{"formula": "MgHgTe2", "sg": "Pmn21", "case": "at 3 GPa", "xc": "PBEsol", "lowest zone-centre optic mode frequency (negative when imaginary) [cm-1]": 11.37}
{"formula": "CdN6", "sg": "C2, #5", "case": "at 5 GPa", "xc": "PBEsol", "lowest zone-centre optic mode frequency (negative when imaginary) [cm-1]": 63.52, "relative permittivity ε_r (electronic contribution, averaged over directions)": 4.419, "directionally averaged long-wavelength refractive index": 2.102}
{"formula": "Ag2CdSiS4", "sg": "Pmn21, #31", "case": "-0.8% biaxial strain in the (010) plane", "xc": "HSE06", "lowest zone-centre optic mode frequency (negative when imaginary) [cm-1]": 34.07}
{"formula": "triiron aluminide (Fe3Al)", "sg": "Fm-3m, #225", "case": "+1.2% biaxial strain in the (111) plane", "xc": "PBEsol", "lowest zone-centre optic mode frequency (negative when imaginary) [cm-1]": 203.7}
{"formula": "MgZr3", "sg": "I4/mmm, #139", "case": "-0.75% biaxial strain in the (001) plane", "xc": "EAM (force field)", "lowest zone-centre optic mode frequency (negative when imaginary) [cm-1]": 131.1}
{"formula": "MgPb2I6", "sg": "C2/m", "case": "+3% uniaxial strain along [010]", "xc": "HSE06+D3(BJ)", "lowest zone-centre optic mode frequency (negative when imaginary) [cm-1]": 11.52}
{"formula": "Ga9NAs8", "sg": "P31m, #157", "case": "+2.4% biaxial strain in the (10-10) plane, other dimensions held", "xc": "PET-MAD-S 1.6+D3(BJ) (machine-learned potential)", "lowest zone-centre optic mode frequency (negative when imaginary) [cm-1]": 60.44}
{"formula": "In3Al3P2Sb4", "sg": "P3m1, #156", "case": "at 1.5 GPa", "xc": "r2SCAN", "lowest zone-centre optic mode frequency (negative when imaginary) [cm-1]": 28.39}